Computed values

Within SG4, FrICl2 (space group R-3m) is found to have a second-order elastic constant C13 of 3.83 GPa, a second-order elastic constant C33 of 20.78 GPa, a second-order elastic constant C44 of 5.00 GPa, a Poisson's ratio from the Hill-averaged bulk and shear moduli of 0.252, a longitudinal wave velocity of the polycrystalline aggregate of 1.832 km/s and a polycrystalline shear wave velocity of 1.055 km/s.
A 2D form of cadmium bromide (CdBr2) (space group #166) (3 layers) was studied in r2SCAN+rVV10, where its electron effective mass m* equals 0.30 m_e.
Within r2SCAN+rVV10, a sheet of PtTeCl2 (space group P-1) (4 layers) is found to have a CBM depth below vacuum of 5.65 eV.
Within r2SCAN+D3(BJ), a sheet of Hf2ZrTaS8 (space group C2/m) (2 layers) is found to have a D(E) averaged from about 0.2 eV below to about 0.2 eV above EF of 0.386 states/eV per atom.
Within r2SCAN+D3(BJ)-ATM, As at the Hg position in β-HgS (space group #216) (1 in 27) is found to have a substitutional energy of 1.65 eV.
nickel platinum silicide (NiPtSi4) (space group #123) was studied in MACE-MPA-0 (machine-learned potential), where its elastic Debye temperature θD equals 269.2 K.
Within HSE06, the neutral Fr vacancy in francium platinum telluride (Fr2PtTe2) (space group #71) (35-atom cell) is found to have a calculated maximum gap around the Fermi energy of 1.644 eV and a calculated gap between the highest occupied and lowest unoccupied levels of 0.000 eV.
the Ba-Ca-Pd compound BaCa3Pd (space group #107) was studied in PBEsol, where its lowest q = 0 optical phonon frequency ν_opt (minus sign if imaginary) equals 56.81 1/cm.
Within HSE06, a (110) slab of Ti-Rh-Co-Zn compound TiRhCoZn (space group #216) (4.2 Å film) (remark: doubtful) is found to have a vacuum work function of 4.46 eV.
the Sc-Co-Rh-Sn compound Sc4Co5RhSn4 (space group #6) was studied in r²SCAN, where its D(E) averaged from about 0.4 eV below to about 0.4 eV above EF equals 0.649 states/eV per atom and its energy of mixing ΔE_mix (reference states: Sc2Rh3Sn2 and Sc2Co3Sn2, both in space group R3m) equals 7.470 meV/atom.
Sc at the Mg position in magnesium platinum oxide (MgPt3O6) (space group #65) (1 in 4) was studied in r²SCAN, where its net μ_spin per cell equals 1 Bohr magnetons and its largest atomic spin magnetic moment equals 0.075 Bohr magnetons.
Within PBEsol, vanadium selenide (V2Se3) (space group #11) is found to have a D(E) averaged from about 0.2 eV below to about 0.2 eV above EF of 0.679 states/eV per atom, an arithmetic mean of the Voigt and Reuss shear moduli of 55.38 GPa, an aggregate Young's modulus Y (VRH) of 136.6 GPa, a Poisson's ratio from the Hill-averaged bulk and shear moduli of 0.233, a longitudinal wave velocity of the polycrystalline aggregate of 4.923 km/s and a polycrystalline shear wave velocity of 2.903 km/s.